First-principles data

anatase HfO₂ in I4₁/amd, no. 141; RPBE (remark: doubtful: it includes the strain energy of another functional's geometry); relative energy E_rel (reference: Pca21 structure) -67.77 meV/atom